Simulation summary

At the HSE level, ordered Cs0.5K0.5CoBr4 (space group P-1) shows a computed minimum vertical gap between the valence and conduction bands of 2.18 eV.